DFT results

rhombohedral Co3 Mn2 (R3̄m), (0001)-oriented surface
functional: r²SCAN
surface energy σ: 2.00 J m-2

hexagonal Nb4 S6 Te2 Ti1 (P6₃/mmc)
functional: GGA-PBEsol
mean atomic volume: 18.6 A^3/atom

triclinic La3 Mg4 O21 Sb5 (P1)
functional: HSE
calculated electronic band gap: 3.51 eV

orthorhombic F2 Nb1 O4 V1 (Pna2₁)
functional: r²SCAN+rVV10
calculated lowest direct bandgap: 2.26 eV

BaTeO2(SO4) (P21/c)
functional: r²SCAN
crystal density: 4.54 g cm⁻³
E_compound − E_competing phases: 30 meV per atom
atomisation energy per atom: 4.66 eV per atom

orthorhombic Hg1 Na2 Sn1 (Cmcm), (110)-oriented surface
functional: r²SCAN
work function: 3.12 eV

tetragonal As2 Mn5 Pt1 (P4̄m2)
functional: r²SCAN+rVV10
energy gain of noncollinear order over the lowest collinear state: 0.0 meV per magnetic atom
frozen-geometry noncollinear (NCL) energy gain: 0.0 meV per magnetic atom
noncoplanar stabilization energy relative to the most stable coplanar or collinear spin configuration: 0.0 meV per magnetic atom
energy gain of the lowest magnetic state found (collinear or noncollinear) over the trial's own order: 0.0 meV per magnetic atom
net magnetic moment per magnetic atom with unconstrained spin directions: 0.00 μ_B
net magnetization μ₀M with unconstrained spin directions: 0.00 T

triclinic Cr1 F8 Ru1 (P1̄)
functional: r²SCAN+U+rVV10
modulus of elasticity in shear: 20 GPa
E: 48 GPa

monoclinic Ir1 O6 Ru1 Te1 (P2₁/c)
functional: r²SCAN+rVV10
mean atomic volume: 11.8 A^3/atom

monoclinic In6 Nb3 Si1 (C2/m)
functional: r²SCAN
E_f: -0.13 eV per atom

tetragonal Co1 N2 Ti2 (P4/nmm), double counting: fixed, bands: r2scan, kelvin: 600
functional: r²SCAN+DMFT at 600 K with a fixed double counting
magnetic-ion share of the DMFT DOS at the gap edge where that share is smaller (0 if gapless or if a wide band sets the gap): 0.00 %

monoclinic Cu1 O5 Ru1 Sr1 (C2/c)
functional: r²SCAN
remark: not an altermagnet
degree of spin polarisation of a current flowing in the best direction: 0.00 %
max. AM spin splitting: 0.00 eV
average altermagnetic (AM) splitting of opposite-spin bands: 0.000 eV

orthorhombic Gd1 O4 Ru1 (Pca2₁), (110)-oriented surface
functional: r²SCAN
E_vac − E_VBM: 5.70 eV

Ge3SiTe5 (Pc)
functional: r²SCAN+rVV10
mean atomic volume: 29.4 A^3/atom

tetragonal Ag1 Ir1 (P4/nmm)
functional: r²SCAN
crystal density: 15.87 g cm⁻³
E_compound − E_competing phases: 188 meV per atom
atomisation energy per atom: 4.81 eV per atom
density of states at the Fermi energy: 0.49 per eV per atom

orthorhombic Li1 Mn1 Te2 (Pnnm)
functional: r²SCAN
modulus of elasticity in shear: 20 GPa
E: 50 GPa

monoclinic Al1 O5 Sc1 Si1 (C2/c)
functional: r²SCAN
crystal density: 3.41 g cm⁻³
E_compound − E_competing phases: 49 meV per atom
atomisation energy per atom: 6.66 eV per atom

SrGa2GeN4 (P3121)
functional: r²SCAN
calculated electronic band gap: 2.01 eV

Ta2SiO7 (C2)
functional: r²SCAN+rVV10
E_f: -3.09 eV per atom

aragonite-type lanthanum borate
functional: HSE
magnetization M: 0.00 Bohr magnetons per atom

O-form phosphorus pentoxide
functional: r²SCAN
crystal density: 2.66 g cm⁻³
E_compound − E_competing phases: 7 meV per atom
atomisation energy per atom: 5.11 eV per atom
experiment: density = 2.7 g/cm³ (orthorhombic); P2O5 (hexagonal, R3c): cohesive energy = 4.9512 eV per atom (0 K)

trigonal Ba2 Ir2 S5 (P3)
functional: r²SCAN
magnetization M: 0.01 Bohr magnetons per atom

wurtzite-kesterite copper zinc germanium sulfide
functional: r²SCAN
magnetization M: 0.00 Bohr magnetons per atom

tetragonal Mn1 Pd6 Zr1 (P4/mmm)
functional: r²SCAN
mean atomic volume: 15.5 A^3/atom

monoclinic Ni1 S5 Sb2 Zn1 (Pm)
functional: r²SCAN+rVV10
largest atomic magnetic moment: 1.21 μ_B
volume magnetization μ0M: 0.00 T
min(E_non-FM) − EFM: -82 meV per magnetic atom

orthorhombic Au1 Ga1 S4 Ti1 (Imma)
functional: r²SCAN+rVV10
largest atomic magnetic moment: 0.58 μ_B
volume magnetization μ0M: 0.00 T
Fermi-level spin polarization magnitude: 0.00 %
min(E_non-FM) − EFM: -19 meV per magnetic atom

tetragonal Cu2 Mn4 N1 Rh2 (I4/mmm)
functional: r²SCAN
mean atomic volume: 12.4 A^3/atom

orthorhombic LaFeO3 (Pnma)
functional: HSE
calculated electronic band gap: 3.66 eV

monoclinic Al2 Ga1 O6 Sc1 (Cm)
functional: r²SCAN
calculated lowest direct bandgap: 4.63 eV

MnV3O6 (P1)
functional: r²SCAN+U
E_f: -2.40 eV per atom

orthorhombic C1 N4 Ti2 (Immm)
functional: r²SCAN+rVV10
E_f: -1.11 eV per atom

orthorhombic Nb1 O4 Se1 (Pnma)
functional: HSE06+D3
magnetization M: 0.00 Bohr magnetons per atom